Within r²SCAN on HSE06 geometries, Hf on La's site next to a vacancy of La in hexagonal La2O3 (P-3m1) (charge -3, spin 1/2, about C1 symmetry, nucleus: La with 7 O at 2.32 to 2.76 Å, 3.86 Å from the atom with the most spin) (remark: not fully relaxed; probably depends on the cell's size; the isotropic part lacks core polarization) is found to have an isotropic hyperfine constant a_iso of ¹³⁹La of 19.2 MHz and a ¹³⁹La dipolar hyperfine term A_dip (A∥ = A_iso + 2A_dip) of -0.40 MHz.